Computed values

Y3MgIr8 (space group #160)
functional: r²SCAN
ρλ along the worst axis: 20.2 ×10⁻¹⁶ Ω m²

Rb2Ba2US6 (space group #12)
functional: r2SCAN+rVV10
E_hull: 66 meV atom⁻¹
E_coh per atom: 4.59 eV per atom
D_calc: 3.91 g/cm^3
formation energy per atom including spin-orbit coupling: -1.829 eV per atom

Sc4GeSe2S (space group #10)
functional: r²SCAN
remark: metallic, and in good metals electrons carry most of the heat
K/μ: 1.49
v_l: 6.00 km s⁻¹
v_t: 3.57 km s⁻¹
mean sound velocity v_m: 3.95 km s⁻¹
Θ_D: 434 K
glass limit of κ_lat: 0.99 W/m-K

RhSnS3 (space group #11)
functional: r2SCAN+rVV10
interband imaginary permittivity ε″ at 3 eV: 12
interband imaginary permittivity ε″ at 5 eV: 7.6

Sc2Rh (space group #227)
functional: r²SCAN
interband imaginary permittivity ε″ at 3 eV: 14
interband imaginary permittivity ε″ at 5 eV: 8.1

CsHgSbTe3 (space group #36)
functional: r2SCAN+rVV10
CBM effective mass: 0.14 m0

PtAuGa2 (space group C2/m)
functional: r²SCAN
Pt 5d partial density of states at the Fermi level per eV per Pt atom: 0.19
Au 5d partial density of states at the Fermi level per eV per Au atom: 0.081
Ga 4s partial density of states at the Fermi level per eV per Ga atom: 0.076
Ga 4p partial density of states at the Fermi level per eV per Ga atom: 0.42

Gd2VZnAs2O2 (space group #115)
functional: r²SCAN
EFG V_zz (As): 8.86 ×10²¹ V/m²
quadrupole asymmetry parameter for arsenic: 0.92
As quadrupolar coupling constant C_Q (absolute value): 66.7 MHz
position of the highest-frequency peak in the arsenic NQR spectrum: 37.7 MHz

CaAg2As2 (space group I4/mmm)
functional: r²SCAN
N(E_F): 0.39 per eV per atom

La2MgAl (space group #123)
functional: r²SCAN
ρλ along the worst axis: 27.5 ×10⁻¹⁶ Ω m²

Ta4CrMn3 (space group #123)
functional: r²SCAN
avg. Im ε_inter for λ from 800 to 2500 nm: 21

Mg2HfNb3N6 (space group #12)
functional: r²SCAN
C_abs/V of a small sphere in water (400–700 nm): 21 μm²/μm³
C_abs/V of a small sphere in water (700–1350 nm): 5.5 μm²/μm³